First-principles data

With PBEsol + harmonic transition-state theory on rescaled r²SCAN geometries and vibrations, we obtain for interstitial carbon (Cᵢ) diffusion in titanium diboride (space group #191) (direction of maximum diffusivity, which lies in the (001) plane) (remark: not checked against measurements; one hop wasn't confirmed by a DFT saddle, so a barrier may be higher; most of the impurity would be trapped at vacancies, so a measured diffusivity would be lower; reaching this path from the most stable site may cost more) a log10 of the diffusion coefficient in m²/s at 100 °C of -9.0, a log10 of the diffusion coefficient in m²/s at 400 °C of -8.4, a log10 of the diffusion coefficient in m²/s at 800 °C of -8.1, an activation energy for diffusion from the Arrhenius slope at 400 °C of 0.10 eV and a log₁₀[D₀/(m² s⁻¹)] at 400 °C of -7.6. Calculations on the fluorine–vacancy complex (F_O–V_Ga) in beta-gallium oxide (space group #12) (Ga site: 4-fold O coordination, mean distance 1.84 Å, O site: 3-fold Ga coordination, mean distance 1.91 Å, net moment 1 μB (q = -1) and 0 μB (q = -2), metastable geometry for q = -1) with HISS (remark: this method missed its lab check) yield a (2-/1-) charge transition level above the VBM of 2.17 eV and a (2-/1-) charge transition level below the CBM of 3.22 eV. Calculations on the reaction iPr-amd* → CH3CH(CH3)NCCH3* + CH3CH(CH3)N* on Al-terminated NiAl(100) (iPr-amd: N,N'-diisopropylacetamidinate) with rev-vdW-DF2 (remark: not checked against measurements) yield a reaction energy with each species adsorbed separately of -0.56 eV. Calculations on a free-standing brookite TiO₂ nanosheet with (010) faces and 6 cation layers (indexing cell 9.2 Å × 5.4 Å × 5.1 Å, HF uptake of 2 per 47 Å² per side) with one-shot HSE06 on r²SCAN+rVV10 orbitals and geometries (remark: this method missed its lab check; sensitive to the arrangement of H; the k-mesh can miss a band edge) yield an IP (bulk VBM, higher-vacuum-level side) of 8.95 eV and an ionization energy from the bulk VBM at the surface with the lower vacuum level of 8.57 eV. Calculations on Al on La's site next to Hf on La's site in hexagonal La2O3 (space group P-3m1) (in its lowest form at each charge) with r²SCAN (remark: not checked against measurements) yield a lowest diagonal component of the elastic dipole tensor in its principal axes, for charge state +1 and a Fermi level at the valence band edge (positive if it swells the crystal) of -23.5 eV, a second-largest principal value of the elastic dipole tensor P_ij at q = +1 with the Fermi level at the valence band edge (positive sign for expansion) of -18.3 eV and a largest principal value of the elastic dipole tensor in charge state +1 with the Fermi level at the VBM (positive for lattice expansion) of 0.8 eV. With RPBE//r²SCAN+rVV10, we obtain for a neutral S atom on As's site in bare GaAs(001)-c(4×4) (β structure) (slab model with a 1.28 nm² lateral cell) (remark: r2SCAN+rVV10 missed its lab check; may include the trapping of the dopant's carrier) a segregation energy from layer 8 to the surface layer, negative if favorable of 0.35 eV, a layer-8-to-layer-4 segregation energy, negative if favored of -0.51 eV and an E_seg, L8 → L6 (negative if favorable) of -0.12 eV. Calculations on the nitrogen–vacancy complex (N_O–V_Al) in theta-alumina (charge -1, spin 1/2, on the Al site with 4 O at a mean 1.77 Å and the O site with 3 Al at a mean 1.79 Å, about C1 symmetry, nucleus: Al with 5 O at 1.79 to 2.06 Å, part of the defect, 4.82 Å from the atom with the most spin) with HSE06 (remark: this charge is never the stable one; the isotropic part lacks core polarization) yield a ²⁷Al principal hyperfine constant A_ii (smallest in magnitude) of -0.09 MHz, a principal ²⁷Al hyperfine coupling of second-largest magnitude of -0.10 MHz and an aluminum-27 A-tensor principal value with the largest magnitude of 0.35 MHz. Calculations on W on Hf's site next to interstitial H in monoclinic HfO2 (space group P21/c) (net spin 0 μB at charge +3 and 1 μB at charge +2) with HSE06 + one-dimensional multiphonon theory (remark: the pair isn't bound at some charges; from an extrapolated curve; other routes probably dominate; such values missed their lab check badly, and real capture can be far faster) yield a σ_n (direct multiphonon, 300 K, q = +3) of 2.6e-23 cm², a σ_n (direct multiphonon, 150 K, q = +3) of 5.1e-24 cm², a σ_n (direct multiphonon, 450 K, q = +3) of 3e-22 cm², a C_n (300 K, direct multiphonon capture, defect charge q = +3 before capture) of 2.4e-16 cm³/s and a local Arrhenius activation energy of the electron-capture cross-section σ_n at about 300 K, trap charge +3 before capture of 0.12 eV. Calculations on a substitutional antimony impurity at the zirconium site in monoclinic zirconia (spin magnetic moments of 1 and 0 μB in charge states 0 and -1, respectively) with DD-r²SCAN + one-dimensional multiphonon theory with HSE06 coupling (remark: one charge is never the lowest (negative U); such values missed their lab check badly, and real capture can be far faster) yield a σ_n (direct multiphonon, 300 K, q = 0) of 1e-19 cm². Calculations on *N₂O → *NO + *N on Ru(0001) predosed with oxygen to 9.8 atoms nm⁻² (slab area 1.02 × 10⁻¹⁴ cm² per cell) with RPBE//rev-vdW-DF2 (remark: not checked against measurements) yield a reaction energy with each species adsorbed separately of -0.65 eV. With r²SCAN+rVV10, we obtain for one triplet O2 molecule in Si₃₀B₈O₇₂ model of borosilicate glass with four B for every 15 Si (at rest in the lowest-energy site of one cell, centered 3.15 Å from the nearest atom of the pristine glass, shortest O–O contact 3.18 Å) (remark: the glass is a bond-switching model; the search can miss sites where the gas takes an electron or reacts) a total Bader charge of the molecule of -0.01 e, a proportion of the isolated molecule's spin that remains localised on it of 1, a separation of the bonded atoms in the molecule of 1.224 Å, a maximum atomic displacement of the glass of 0.03 Å and a glass-network distortion energy ΔE_dist of 0.00 eV. With harmonic transition-state theory on RPBE//rev-vdW-DF2, we obtain for the reaction Ni(CH2CHCH2)(Cp)* → Ni(CH2CCH2)(Cp)* + H* on Ni-terminated δ-Ni2Si(100) (axes b < a < c) precovered with 3.8 Cl per nm² (slab area 1.05 × 10⁻¹⁴ cm² per cell) (remark: the layer rearranges into a higher form than its reference, and a lower one may exist; may be too fast, as any rise to the separated fragments isn't counted) a log10(reaction probability per collision from the gas) at 300 °C, site blocking by the layer ignored of -19.2. Calculations on the reaction MoO2(acac)2(g) + 11/2 O2(g) → Mo(s) + 10 CO(g) + 7 H2O(g) (acac: acetylacetonate) with optB88-vdW//rev-vdW-DF2 (remark: this method missed its lab check, putting depositions too far uphill) yield a ΔE_rxn (electronic) of -9.55 eV, a Gibbs free energy change at 200 °C for gaseous reactants and products each at 1 bar of -18.03 eV, a Gibbs free energy change at 300 °C for gaseous reactants and products each at 1 bar of -19.67 eV and a Gibbs free energy change at 400 °C for gaseous reactants and products each at 1 bar of -21.28 eV. With HSE06 ΔSCF on r²SCAN+rVV10 geometries, we obtain for a C atom (in C2H7O2Si; bonded to 3 H and Si) of the adsorbed product of the step O-SiMe(OMe)2* + H2O → O-SiMe(OH)(OMe)* + MeOH (earlier: SiMe(OMe)3 binds at O-H and loses OMe as MeOH) on OH-terminated amorphous SiO₂ (4.1 OH nm⁻²) (at a coverage of 0.69/nm²) (remark: not checked against measurements; one small patch, and a learned potential made the glass; the surface is metastable, as it has a lower form; the product may have lower forms) a core-level C 1s binding-energy shift (relative to C bonded to 3 H and Si in gaseous SiMe(OMe)3) of 0.05 eV. Calculations on the Te(NiPr₂) + H⁻ channel of DEA to gaseous TeH(NiPr₂) with r²SCAN-D4//ωB97X-D3(BJ) (remark: not checked against measurements) yield a 0 K thermochemical threshold energy of 1.63 eV. With r²SCAN+rVV10, we obtain for the reaction Hf(NMe2)* + 3 F* → Hf vacancy + HfF3(NMe2)(g) at a top Hf atom (originally bonded to 6 F) on amorphous HfOF₂ (a-HfOF₂) (periodic surface cell, 1.39 nm² in area) (remark: not checked against measurements; one site of one small amorphous model) an etch product desorption energy of 3.29 eV. With r²SCAN, we obtain for Br migration by the interstitial mechanism in CoSi (space group P213) (on the way Br takes a site of Co and pushes that atom out, at the highest saddle for diffusion in three dimensions, Br next to 2 Co and 3 Si, host Co/Si displaced off the lattice sites) a Bader charge on Br of -0.85 e and a Br Bader volume of 15.2 Å³. With PBEsol on HSE06 geometries, we obtain for the aluminum–nitrogen complex (Al_Si–N_O) in hafnon (hafnium silicate) (charge +3, spin 1/2, about C1 symmetry, nucleus: Hf with 8 O at 2.00 to 2.41 Å, 3.29 Å from the atom with the most spin) a spin-up minus spin-down electron count in the atom's Voronoi cell of 0.022 electrons. With HISS, we obtain for the vacancy–hydrogen complex (V_Ge–Hᵢ) in zinc-blende Si₀.₅Ge₀.₅ (space group #216) (ordered alloy, total magnetic moment 1 μB for q = 0 and 0 μB for q = -1) (remark: the same atoms are lower as another defect; the spin is unsure; such values missed their lab check) a luminescence band width at 0 K for capture of an electron by the defect with charge 0 of 0.08 eV and a spectral width of the emission at T = 0 K (h⁺ capture, initial q = -1) of 0.07 eV. Calculations on an extra Ir atom in organosilicate glass (SiCOH) with one methyl group to each Si (charge +1, mean over cells) with HSE06 on r²SCAN geometries (remark: not checked against measurements; the glass is a bond-switching model; a saddle is unconfirmed; a lower path may be missing) yield a barrier to diffuse 10 Å from its lowest-energy site of 2.64 eV. With r²SCAN on HSE06 geometries, we obtain for Zn on Si's site next to interstitial Ni in diamond cubic Si (space group Fd-3m) (charge -1, spin 1/2, about Cs symmetry, nucleus: Si with 4 Si at 2.36 Å, 5.88 Å from the atom with the most spin, mean of 2 alike) a spin-up minus spin-down electron count in the atom's Voronoi cell of 0.021 electrons. With r²SCAN, we obtain for an In atom (bonded to 5 O; to 6 O without the defect; 2.59 Å from the defect) at an O vacancy holding one H (charge +1; as H on metal; the missing O was bonded to 3 In and 1 Zn; nearest metals In at 2.0 Å, In at 2.1 Å, Zn at 2.5 Å, In at 2.6 Å and Zn at 3.2 Å) in amorphous phase of In-Ga-Zn-O with 2:1:3 cation stoichiometry (remark: not checked against measurements; a learned potential made the glass; without the cell's charged background, about 0.2 eV higher per unit of positive charge; with the core hole its sign may differ) an initial-state In 1s core-level shift (CLS) from the mean In binding energy in the defect-free film of 0.43 eV and an initial-state In 1s core-level shift (CLS) from the same atom's binding energy in the pristine structure of 0.33 eV. Calculations on the manganese–nitrogen complex (Mn_Ga–Nᵢ) in alpha-gallium nitride (charge -1, spin 2, about Cs symmetry, nucleus: Ga with 5 N at 1.93 to 2.03 Å, 3.16 Å from the atom with the most spin) with PBEsol on HSE06 geometries (remark: the isotropic part lacks core polarization) yield a Fermi contact term for ⁶⁹Ga of 22.7 MHz and an anisotropic part (A∥ − a_iso)/2 of the ⁶⁹Ga hyperfine interaction of 1.42 MHz. With HSE06, we obtain for the magnesium–vacancy complex (Mg_B–V_N) in hexagonal boron nitride (at the measured lattice, charge -1, spin 1/2, about Cs symmetry, nucleus: N with 3 B at 1.44 to 1.45 Å, 3.28 Å from the atom with the most spin, mean of 2 alike) a p-orbital spin population in the atom's PAW sphere of 0.004 electrons. Calculations on a vacuum-separated ZrO₂ (1̄11) slab containing 6 cation layers and constructed from the monoclinic structure (space group P21/c) (2×1 cell, bare, 2 Al on Zr sites and 1 O vacancy per 89 Å² cell, dopants in the outermost cation layer) with LDA on r²SCAN+rVV10 geometries (remark: the same calculation in r2SCAN+rVV10 missed its lab check) yield a segregation energy E_seg relative to the slab centre (negative = favourable) of -0.948 eV per Al. With ωB97M-V//r²SCAN+rVV10, we obtain for Ti(OiPr)4 adsorbed on Ge(100)-(2×1), with one OH and one H on each dimer, and every OH on the same side of the row (associative (non-dissociative) adsorption at 0.39 nm⁻²) (remark: not checked against measurements; at best metastable, as a reacted form is lower in r2SCAN+rVV10) an E_slab+ads − E_slab − E_ads,free of -1.22 eV. With optB88-vdW on rev-vdW-DF2 geometries, we obtain for an ordered monolayer of the alcohol C4H10O (R-OH → RO* + H*, R = butyl, H* on a surface anion) on bare MgO(100) (4.55 molecules per nm², 2 per cell) (remark: not checked against measurements; protons moved, so the layer isn't quite the equation's product) a monolayer formation energy per molecule from the uncoated substrate and the vapor (negative values favorable) of -1.22 eV. Calculations on Ge impurity at the Σ5 (310)[001] symmetric tilt grain boundary in face-centered cubic Ir (one solute per 0.94 nm² of boundary area) with PBEsol (remark: the same calculation in r2SCAN missed its lab check) yield an E_seg at the most favorable segregation site, relative to a substitutional site in bulk Ir (negative if bound) of -0.87 eV. Calculations on an O atom (neighbours In at 2.10 Å (which has 6 O), In at 2.15 Å (5 O), In at 2.15 Å (6 O), In at 2.34 Å (6 O)) in amorphous In-Zn-O with In:Zn = 5:1 (defect-free, melt-quenched sample 4, broadened by 1 eV, energy scale aligned to the experimental peak of ZnO) with LAK with a full core hole on r²SCAN geometries (remark: such values missed their lab check; a learned potential made the glass) yield an O K-edge XANES onset energy at σ = 0.25 Mb of 531.87 eV, an absorption-weighted mean photon energy ⟨E⟩ at the O K edge from 528 to 548 eV of 538.19 eV, an energy of the 1st of 3 peaks in the oxygen K-edge X-ray absorption spectrum of 534.3 eV, an energy of the 2nd of 3 peaks in the O K-edge XANES of 538.6 eV and an energy position of peak 3 of 3 in the O K-edge absorption spectrum of 540.4 eV. Calculations on an O atom (neighbours Ga at 1.84 Å (which has 4 O), Zn at 2.04 Å (3 O), Zn at 2.06 Å (4 O), Zn at 2.10 Å (5 O); 2.65 Å from the defect) at an O vacancy (charge 0; the missing O was bonded to 1 Ga and 2 Zn; nearest metals Ga at 1.5 Å, Zn at 1.6 Å, Zn at 2.5 Å, Ga at 3.2 Å and Ga at 3.5 Å) in amorphous Ga-Zn-O with Ga:Zn = 5:1 with r²SCAN (remark: not checked against measurements; a learned potential made the glass; with the core hole its sign may differ) yield an initial-state O 1s core-level shift (CLS) from the mean O binding energy in the defect-free film of 0.17 eV and an initial-state O 1s core-level shift (CLS) from the same atom's binding energy in the pristine structure of 0.50 eV. Calculations on a substitutional beryllium impurity at the titanium site in PZT 50/50 (space group #160) with DD-RSH-CAM yield a (2-/0) charge transition level above the VBM of 0.80 eV and a (2-/0) charge transition level below the CBM of 3.61 eV. Calculations on a substitutional palladium impurity at the zinc site in wurtzite zinc oxide (space group #186) (charge +1, spin 3/2, about C3v symmetry, nucleus: O with 4 Zn at 1.95 to 1.98 Å, 4.99 Å from the atom with the most spin, mean of 6 alike) with HSE06 yield a ¹⁷O A-tensor eigenvalue of smallest magnitude of -0.22 MHz, a principal component of A(¹⁷O) with the second-largest magnitude of -0.25 MHz, an oxygen-17 hyperfine interaction tensor eigenvalue farthest from zero of -1.81 MHz and an A_iso^core(¹⁷O) of 0.38 MHz.